First-principles data

At the mBEEF level, KFeAs (P4/nmm) shows a density of states within about 0.4 eV of the Fermi level of 0.917 states/eV per atom, a spin polarisation near the Fermi level of -30.27 % and a largest spin moment on one atom of 2.374 μB.
At the N12 level, the point defect La_Sr in SrCuO2 (Cmcm) (1 in every 8 substituted) shows a density of states within about 0.4 eV of the Fermi level of 0.234 states/eV per atom.
At the r2SCAN meta-GGA level, the point defect O_N (site 2 of 2) in hexagonal ditantalum nitride (P-31m) (O doping level: 16.7%) shows a density of states within about 0.4 eV of the Fermi level of 0.407 states/eV per atom.
At the MS-PBEl level, the point defect Ag_Pd in FePtPdCu (I-4m2) (1 in every 8 substituted) shows a density of states within about 0.4 eV of the Fermi level of 0.455 states/eV per atom, a spin polarisation near the Fermi level of -39.02 %, a net spin moment of the cell of 31.15 μB and a largest spin moment on one atom of 3.328 μB.
At the DFT (PBEsol) level, the point defect Ga_Sn in PtAu2Sn3 (R-3c) (1 in every 12 substituted) shows a density of states within about 0.4 eV of the Fermi level of 0.393 states/eV per atom.
According to mBEEF, LaPtGe2 (P21/m) has a density of states within about 0.4 eV of the Fermi level of 0.387 states/eV per atom.
At the WC level, the point defect In_Pd× in PdIn2 (I4/mcm) (24-site supercell) shows a density of states within about 0.4 eV of the Fermi level of 0.412 states/eV per atom.
According to r2SCAN+SOC, Ti2TaMn (P4/mmm) has a density of states within about 0.4 eV of the Fermi level of 0.953 states/eV per atom.
At the DFT (PBEsol) level, In3Au (Fm-3m) shows a density of states within about 0.4 eV of the Fermi level of 0.409 states/eV per atom and a highest zone-centre vibration of the computed cell of 100.3 cm⁻¹.
According to r2SCAN meta-GGA, Hf substituting for Ca in CaMgSb (I4/mmm) (1 in 18) has a density of states within about 0.4 eV of the Fermi level of 0.211 states/eV per atom.
At the BLYP level, a neutral Na interstitial in KNa2 (P63/mmc) (36-atom cell) shows a density of states within about 0.4 eV of the Fermi level of 0.534 states/eV per atom.
At the HSE06 hybrid DFT level, the point defect P_C in Si3C (P-6m2) (1 in every 8 substituted) shows a density of states within about 0.4 eV of the Fermi level of 0.100 states/eV per atom.